Computed values

| crystal | space group | theory | remark | result |
|---|---|---|---|---|
| Sc3LuN4 | P-6m2 | MS2 | - | directional harmonic mean hole mass ⟨1/mh*⟩⁻¹ 0.358 m₀ |
| KClF2 | P63/mmc | DFT (r2SCAN) | doubtful | directional harmonic mean hole mass ⟨1/mh*⟩⁻¹ 3.315 m₀ |
| ordered Cd0.75Hg0.25S0.25Se0.25Te0.5 | Cm | DFT (r2SCAN) | - | directional harmonic mean hole mass ⟨1/mh*⟩⁻¹ 0.164 m₀; max. Γ phonon freq. (computed cell) 246.0 cm^-1; mixing enthalpy with respect to P-42m Cd4SSeTe2 and P-42m Hg4SSeTe2 2.294 meV/atom |
| ordered CuAl0.5Ga0.5SeTe | C2 | DFT-LDA | - | directional harmonic mean hole mass ⟨1/mh*⟩⁻¹ 0.166 m₀; Hill shear modulus 29.86 GPa; VRH-averaged elastic modulus E 78.06 GPa; max. Γ phonon freq. (computed cell) 331.5 cm^-1; ν (Hill average) 0.307; polycrystalline longitudinal sound velocity 4.379 km s⁻¹ |
| Cd2Cs2OSe2 | C2/m | DFT (r2SCAN) | - | directional harmonic mean hole mass ⟨1/mh*⟩⁻¹ 0.750 m₀ |
| CuAg3Cl4 | I-42m | r²SCAN+rVV10 | - | directional harmonic mean hole mass ⟨1/mh*⟩⁻¹ 1.315 m₀ |
| TlYGeCl6 | P312 | mBEEF | - | directional harmonic mean hole mass ⟨1/mh*⟩⁻¹ 2.484 m₀ |
| ZnLi2GeTe4 | I-42m | DFT (PBEsol) | doubtful | directional harmonic mean hole mass ⟨1/mh*⟩⁻¹ 0.272 m₀ |
| GeAlSbSe | P3m1 | r²SCAN+D3(BJ) | doubtful | directional harmonic mean hole mass ⟨1/mh*⟩⁻¹ 0.281 m₀ |
| TiBa3Se5 | I4/mcm | DFT (r2SCAN) | - | directional harmonic mean hole mass ⟨1/mh*⟩⁻¹ 0.546 m₀ |
| Ga4InN5 | Immm | DFT (r2SCAN) | - | directional harmonic mean hole mass ⟨1/mh*⟩⁻¹ 0.616 m₀; max. Γ phonon freq. (computed cell) 653.9 cm^-1 |
| Pd2P4SO11 | P2 | hybrid DFT (HSE06) | - | directional harmonic mean hole mass ⟨1/mh*⟩⁻¹ 5.988 m₀ |
| AgLaBa2F8 | I4/mmm | DFT (r2SCAN) | doubtful | directional harmonic mean hole mass ⟨1/mh*⟩⁻¹ 9.020 m₀ |
| SnAuAs | R3m | OFR2 | - | directional harmonic mean hole mass ⟨1/mh*⟩⁻¹ 0.245 m₀ |
| Mg2Zn3Se5 | R3m | TM | - | directional harmonic mean hole mass ⟨1/mh*⟩⁻¹ 0.387 m₀ |
| SrCaNI | P63mc | DFT (PBEsol) | doubtful | directional harmonic mean hole mass ⟨1/mh*⟩⁻¹ 5.762 m₀ |
| KH2I | P2_1/m | r²SCAN+D3(BJ) | - | directional harmonic mean hole mass ⟨1/mh*⟩⁻¹ 1.433 m₀ |
| AuRbClF2 | C2/m | rev-vdW-DF2 | doubtful | directional harmonic mean hole mass ⟨1/mh*⟩⁻¹ 2.470 m₀ |
| Hf3TiRh4As4 | P-43m | SOGGA11 | - | directional harmonic mean hole mass ⟨1/mh*⟩⁻¹ 0.313 m₀; Hill shear modulus 60.91 GPa; VRH-averaged elastic modulus E 161.8 GPa; max. Γ phonon freq. (computed cell) 254.7 cm^-1; mixing enthalpy with respect to F-43m TiRhAs and F-43m HfRhAs 5.901 meV/atom; ν (Hill average) 0.328 |
| PdRb2F3Br | Amm2 | GAM | doubtful | directional harmonic mean hole mass ⟨1/mh*⟩⁻¹ 2.386 m₀ |
| Sn3CdZnO8 | Cm | r²SCAN+D3(BJ) | doubtful | directional harmonic mean hole mass ⟨1/mh*⟩⁻¹ 2.256 m₀ |
| ordered Sc0.2Al0.8N | I-4m2 | AK13 | doubtful | directional harmonic mean hole mass ⟨1/mh*⟩⁻¹ 1.472 m₀ |
| ordered GeSe0.25Te0.75 | Cmmm | hybrid DFT (HSE06) | doubtful | directional harmonic mean hole mass ⟨1/mh*⟩⁻¹ 0.025 m₀ |
| NbLuMg2O6 | R3 | DFT (r2SCAN) | doubtful | directional harmonic mean hole mass ⟨1/mh*⟩⁻¹ 1.979 m₀ |
| Mg2Cd2ZnTe5 | R3m | DFT (r2SCAN) | - | directional harmonic mean hole mass ⟨1/mh*⟩⁻¹ 0.321 m₀ |
| Ca2SnSe2S2 | Pbam | r²SCAN+D3(BJ)-ATM | - | directional harmonic mean hole mass ⟨1/mh*⟩⁻¹ 0.566 m₀; mixing enthalpy with respect to Pbam Ca2SnS4 and Pbam Ca2SnSe4 -25.46 meV/atom |
| Li2BiIO6 | Fm-3m | DFT-LDA | doubtful | directional harmonic mean hole mass ⟨1/mh*⟩⁻¹ 0.570 m₀ |
| TiCs2IBr4Cl | I4mm | DFT (r2SCAN) | - | directional harmonic mean hole mass ⟨1/mh*⟩⁻¹ 0.906 m₀; max. Γ phonon freq. (computed cell) 314.5 cm^-1; mixing enthalpy with respect to I4/mmm Cs2TiBr4Cl2 and I4/mmm Cs2TiI2Br4 4.745 meV/atom |
| Al2GaBN4 | R3m | WC | - | directional harmonic mean hole mass ⟨1/mh*⟩⁻¹ 0.630 m₀ |
| KRbLaYTeS3 | Pm | DFT (PBEsol) | - | directional harmonic mean hole mass ⟨1/mh*⟩⁻¹ 0.495 m₀; Hill shear modulus 21.01 GPa; VRH-averaged elastic modulus E 52.86 GPa; max. Γ phonon freq. (computed cell) 244.1 cm^-1; mixing enthalpy with respect to P2/m KRbLaYTe4 and P2/m KRbLaYS4 14.97 meV/atom; ν (Hill average) 0.258 |
| BaAl2TiO6 | R-3 | DFT (r2SCAN) | doubtful | directional harmonic mean hole mass ⟨1/mh*⟩⁻¹ 2.059 m₀ |
| PtSnS2Se2 | Imm2 | DFT (r2SCAN) | - | directional harmonic mean hole mass ⟨1/mh*⟩⁻¹ 0.601 m₀ |